compound, case, functional, remark, result
removal of CO from gaseous IrH(CO)₂ to leave IrH(CO), -, r2SCAN-D4//ωB97X-D3(BJ), not checked against measurements, D_0 2.37 eV
a shorted capacitor of polar (Pca21) HfO2 (001) between Co-ended CoSi2(001) electrodes, "8 cation planes thick, fluorite-type CoSi2 strained to fit the film, abrupt single-domain model, polarization counted from cubic fluorite", r2SCAN+rVV10, not checked against measurements; the electrode is strained by up to 5.6%, mid-film out-of-plane polarization as a fraction of the bulk value 123 %
La-substituted m-phase HfO₂ (P21/c) with a La cation fraction of 6.25% and a compensating O-vacancy fraction of 1.56%, "in-plane lattice fixed to the polar phase's (001) plane at -2% biaxial strain, most stable orientation of this phase, one Hf₃₀La₂O₆₃ special quasirandom structure", r2SCAN+rVV10, -, average transverse effective charge Z*T of La 4.32 e; average transverse effective charge Z*T of Hf 5.13 e; average transverse effective charge Z*T of O -2.58 e
SiH3N(C(CH3)(NCH(CH3)2))(CH(CH3)2) adsorbed on Ni-terminated δ-Ni2Si(100) (axes b < a < c), -, r2SCAN+rVV10//rev-vdW-DF2, the same calculation in rev-vdW-DF2 missed its lab check, "adsorption energy (negative values indicate binding) -3.19 eV; formation energy referenced to gas-phase CH₄, NH₃, SiH₄ and H₂ 4.21 eV"
the reaction HCOOH* → HCOO* + H* on Mo(110) precovered with 10.7 O per nm², 1.12 nm² cell, harmonic transition-state theory on r2SCAN+rVV10//rev-vdW-DF2, "the same calculation in rev-vdW-DF2 missed its lab check on clean surfaces' barriers; the layer rearranges into a lower form than its reference; the layer has a lower arrangement that the search missed; counts from the reactant's rearranged layer; the top may be too high, as its layer is in a higher form than the reactant's", "log10 kf(200 °C) in s⁻¹ 2.9; log10 kf(300 °C) in s⁻¹ 4.7; log10 kf(400 °C) in s⁻¹ 6.0; log10 of the site-normalized backward rate constant in s⁻¹ at unit coverages, 300 °C -6.3"
a-InGaO (In:Ga = 3:1), "O atom (neighbours In at 2.07 Å (which has 4 O), In at 2.15 Å (6 O), In at 2.20 Å (6 O); 2.83 Å from the defect) at an O vacancy (charge 0; the missing O was bonded to 2 In and 1 Ga; nearest metals Ga at 1.6 Å, In at 2.0 Å, In at 2.2 Å, Ga at 3.0 Å and In at 3.5 Å), 1 eV broadening, energies calibrated against the measured ZnO peak", r2SCAN with a full core hole, not checked against measurements; a learned potential made the glass, "σ_peak (O K-edge absorption, 1st of 3 peaks) 1.10 Mb; σ_peak (O K-edge, 2nd of 3 peaks) 0.48 Mb; O K-edge XANES intensity at the top of peak 3 of 3 (as a cross section) 0.45 Mb"
pristine W(110), "ordered monolayer of the phosphonic acid C6H7O3P (R-PO(OH)2 → RPO3* + H2, R = phenyl), molecular coverage 4.72 nm⁻², 2 per periodic cell", r2SCAN+rVV10 on rev-vdW-DF2 geometries, not checked against measurements, energy of reaction per attached molecule starting from the unfunctionalised substrate and the gas (negative if downhill) -3.97 eV; bare-substrate work function 5.01 eV
CH₃CH(CH₃)CH₃(ads) → CH₃C(CH₃)CH₃(ads) + H(ads) on Al-terminated RuAl(100), -, harmonic transition-state theory on optB88-vdW//rev-vdW-DF2, the same calculation in rev-vdW-DF2 missed its lab check on barriers, "log10 kf(200 °C) in s⁻¹ -4.1; log10 kf(300 °C) in s⁻¹ -1.4; log10 kf(400 °C) in s⁻¹ 0.6; log10 of the site-normalized backward rate constant in s⁻¹ at unit coverages, 300 °C -0.6; log₁₀ of the surface reaction probability per collision from the gas phase at 300 °C -12.8"
"BH₃ on Si(100)-(2×1) where every dimer carries one OH on one atom and one H on the other, the OH always on the same side of the row", molecularly adsorbed at 0.85 per nm², r2SCAN+rVV10, not checked against measurements, adsorption energy referenced to half a gas-phase B₂H₆ molecule -0.09 eV
AlN, "N-site C, charge 0, spin 1/2, about Cs symmetry, nucleus: C with 4 Al at 1.93 to 2.03 Å, part of the defect and with the most spin", r2SCAN on HSE06 geometries, -, spin density integrated over the atom's Voronoi cell 0.600 electrons
supported Mn_6 cluster on a single layer of WSe₂, unreacted with the surface, rev-vdW-DF2, the same calculation in r2SCAN+rVV10 missed its lab check; the flat form isn't level, energy of the heaped or upright form less the flat-lying form -0.68 eV
a-SiO₂ slab with 4.1 surface OH per nm², "reaction O-H* + Ru(C6H6)(chd) → O-Ru(C6H6)(chd·H)* (Ru(C6H6)(chd) = (benzene)(1,3-cyclohexadiene)ruthenium) at a full inhibitor layer of (dimethylamino)trimethylsilane (bound by SiMe3(NMe2) + H* → SiC3H9* + C2H7N; 2.8 per nm²), cell footprint 1.45 nm²", HSE06-D3(BJ)//r2SCAN+rVV10, not checked against measurements; a spectator ligand has slipped on or left its metal; one patch of a glass that a learned potential made; the slab has a lower form, "transition-state energy relative to the separated reactants 3.09 eV; barrier height measured from the adsorbed state 3.77 eV; transition-state energy difference between the inhibited and uninhibited surfaces (inhibited − uninhibited, each at its best site) 3.42 eV; adsorbed-product state energy with respect to the isolated reactants 2.48 eV"